Computed values

Within OFR2, HfZr5N5 [C2/m] is found to have a density of 8.21 g/cm³ and a states at Fermi level of 0.41 per eV per atom. Within DFT-r2SCAN, Hf$_3$LaN$_4$ [P6$_3$/mmc, hexagonal] is found to have a density of 11.76 g/cm³, an energy above competing phases of 42 meV/atom, a cohesive energy of 7.14 eV/atom and a states at Fermi level of 0.30 per eV per atom. Experiment gives ZrB (Fm-3m) a density of 6.48 g/cm³ (cubic, theoretical density). rock salt zirconium monoboride was studied in DFT-r2SCAN, where its density equals 5.72 g/cm³, its energy above competing phases equals 360 meV/atom, its cohesive energy equals 6.38 eV/atom and its states at Fermi level equals 0.55 per eV per atom. Sb$_2$Sc$_3$Se [Immm, orthorhombic] was studied in DFT-r2SCAN, where its density equals 5.32 g/cm³, its energy above competing phases equals 20 meV/atom, its cohesive energy equals 4.63 eV/atom and its states at Fermi level equals 0.37 per eV per atom. Within DFT-r2SCAN, LiNdO$_8$Se$_2$ [P-1, triclinic] is found to have a density of 4.40 g/cm³ and an energy above competing phases of -7 meV/atom. Within DFT-r2SCAN, AuTaS2 [P-6m2] is found to have a density of 9.88 g/cm³, an energy above competing phases of 2 meV/atom, a cohesive energy of 5.22 eV/atom and a states at Fermi level of 0.09 per eV per atom. BePr$_2$Sb$_4$ [P-4m2, tetragonal] was studied in DFT-r2SCAN, where its density equals 6.89 g/cm³, its energy above competing phases equals 6 meV/atom and its states at Fermi level equals 0.33 per eV per atom. Within DFT-r2SCAN, Cu$_2$Ga$_3$Mg [P4mm, tetragonal] is found to have a density of 6.28 g/cm³, an energy above competing phases of 90 meV/atom, a cohesive energy of 3.08 eV/atom and a states at Fermi level of 0.32 per eV per atom. Within r2SCAN+rVV10, Ge$_5$La$_2$ [Cmmm, orthorhombic] is found to have a density of 6.51 g/cm³, an energy above competing phases of 88 meV/atom, a cohesive energy of 4.69 eV/atom and a states at Fermi level of 0.30 per eV per atom. Ga$_2$GeN$_4$Zn [I-42m, tetragonal] was studied in DFT-r2SCAN, where its density equals 6.07 g/cm³, its energy above competing phases equals 6 meV/atom and its cohesive energy equals 4.23 eV/atom. Within DFT-r2SCAN, B$_6$C$_3$Nb$_7$ [Cmmm, orthorhombic] is found to have a density of 7.39 g/cm³, an energy above competing phases of 0 meV/atom, a cohesive energy of 7.33 eV/atom and a states at Fermi level of 0.18 per eV per atom. Within r2SCAN+rVV10, Ag$_2$S$_3$SnTeZn [Cm, monoclinic] is found to have a density of 5.30 g/cm³, an energy above competing phases of 78 meV/atom and a cohesive energy of 3.27 eV/atom. Within DFT-PBEsol, Sr2Cu6P5 [I4/mmm] is found to have a density of 5.93 g/cm³, an energy above competing phases of 3 meV/atom and a states at Fermi level of 0.20 per eV per atom. Within r2SCAN+U, Ga$_2$O$_4$V [Imma, orthorhombic] is found to have a density of 5.78 g/cm³, an energy above competing phases of 49 meV/atom and a states at Fermi level of 0.04 per eV per atom. Within DFT-r2SCAN, Ra3Nb4O13 [C2/c] is found to have a density of 5.17 g/cm³, an energy above competing phases of 130 meV/atom and a cohesive energy of 6.32 eV/atom. N$_2$Pb$_3$Sr$_7$ [Cmmm, orthorhombic] was studied in DFT-r2SCAN, where its density equals 5.90 g/cm³, its energy above competing phases equals -32 meV/atom, its cohesive energy equals 3.34 eV/atom and its states at Fermi level equals 0.13 per eV per atom. AgCa$_4$In$_{12}$ [Im-3m, cubic] was studied in DFT-r2SCAN, where its density equals 6.25 g/cm³, its energy above competing phases equals 48 meV/atom, its cohesive energy equals 2.73 eV/atom and its states at Fermi level equals 0.44 per eV per atom. AgBi$_5$Nb$_4$O$_{18}$ [Cm, monoclinic] was studied in DFT-r2SCAN, where its density equals 7.87 g/cm³, its energy above competing phases equals 9 meV/atom and its cohesive energy equals 5.32 eV/atom. (H3O)4HfNbF12 [P-1] was studied in r2SCAN+rVV10, where its density equals 3.19 g/cm³, its energy above competing phases equals 48 meV/atom and its cohesive energy equals 4.24 eV/atom. As$_7$Ge$_4$InRb$_2$ [Cm, monoclinic] was studied in r2SCAN+rVV10, where its density equals 4.73 g/cm³, its energy above competing phases equals 38 meV/atom, its cohesive energy equals 3.26 eV/atom and its states at Fermi level equals 0.08 per eV per atom. Experiment gives GeTe (R3m) a cohesive energy of 589 kJ/mol (heats of formation). Experiment gives GeTe (rhombohedral, low-temperature, R3m) a density of 6.2 g/cm³ (experimental density). GeTe (germanium telluride) [Cmc2$_1$, orthorhombic] was studied in r2SCAN+rVV10, where its density equals 6.22 g/cm³ and its cohesive energy equals 3.32 eV/atom. Within DFT-r2SCAN, CaIr$_2$Zr$_2$ [I4/mmm, tetragonal] is found to have a density of 10.11 g/cm³, an energy above competing phases of 166 meV/atom, a cohesive energy of 6.14 eV/atom and a states at Fermi level of 0.64 per eV per atom. Within DFT-r2SCAN, S$_2$Sc$_2$Te [Immm, orthorhombic] is found to have a density of 3.71 g/cm³, an energy above competing phases of 20 meV/atom and a cohesive energy of 5.17 eV/atom. Al$_3$Sc$_2$V [R-3m, rhombohedral] was studied in DFT-PBEsol, where its density equals 3.50 g/cm³, its energy above competing phases equals 31 meV/atom and its states at Fermi level equals 0.84 per eV per atom.